First-principles data

At the r2SCAN on PBEsol geometries level, random substitution of aluminum by antimony in ruthenium monoaluminide (space group No. 221) (c = 25.0/100 per lattice site, or 50% relative to Al sites only) shows an approximate relative contribution of ruthenium to the PDOS at E_F of 80 %, an approximate relative contribution of aluminum to the PDOS at E_F of 3 % and an approximate relative contribution of antimony to the PDOS at E_F of 16 %.
According to r2SCAN on PBEsol geometries, random substitution of tantalum by nickel in elemental tantalum (space group No. 229) (3.0 defects per 100 lattice sites) has an approximate relative contribution of tantalum to the PDOS at E_F of 98 % and an approximate relative contribution of nickel to the PDOS at E_F of 2 %.
According to r2SCAN on PBEsol geometries, random substitution of nickel by ruthenium in nickel monosilicide (space group No. 62) (c = 3.1/100 per lattice site, or 6% relative to Ni sites only) has an approximate relative contribution of nickel to the PDOS at E_F of 74 %, an approximate relative contribution of silicon to the PDOS at E_F of 18 % and an approximate relative contribution of ruthenium to the PDOS at E_F of 8 %.
At the r2SCAN on PBEsol geometries level, randomly located fluorine interstitial defects (F_i) in copper dialuminide (space group No. 140) (11.9 defects per 100 lattice sites) (remark: a cell changed shape, which a film might not allow) shows an approximate relative contribution of copper to the PDOS at E_F of 55 %, an approximate relative contribution of aluminum to the PDOS at E_F of 44 % and an approximate relative contribution of fluorine to the PDOS at E_F of 2 %.
According to r2SCAN on PBEsol geometries, random substitution of molybdenum by gallium in molybdenum (space group No. 229) (12.0 defects per 100 lattice sites) has an approximate relative contribution of molybdenum to the PDOS at E_F of 96 % and an approximate relative contribution of gallium to the PDOS at E_F of 4 %.
According to r2SCAN on PBEsol geometries, random substitution of tantalum by copper in tantalum(IV) carbide (space group No. 225) (c = 12.0/100 per lattice site, or 24% relative to Ta sites only) (remark: not fully relaxed) has an approximate relative contribution of tantalum to the PDOS at E_F of 49 %, an approximate relative contribution of carbon to the PDOS at E_F of 26 % and an approximate relative contribution of copper to the PDOS at E_F of 24 %.
According to r2SCAN on PBEsol geometries, random substitution of copper by aluminum in Al₃Cu₂ (space group No. 164) (c = 6.0/100 per lattice site, or 15% relative to Cu sites only) (remark: a cell changed shape, which a film might not allow; it may no longer have this structure) has an approximate relative contribution of aluminum to the PDOS at E_F of 41 % and an approximate relative contribution of copper to the PDOS at E_F of 59 %.
At the r2SCAN on PBEsol geometries level, random substitution of titanium by tungsten in titanium disilicide (space group No. 70) (c = 11.9/100 per lattice site, or 36% relative to Ti sites only) shows an approximate relative contribution of titanium to the PDOS at E_F of 54 %, an approximate relative contribution of silicon to the PDOS at E_F of 15 % and an approximate relative contribution of tungsten to the PDOS at E_F of 31 %.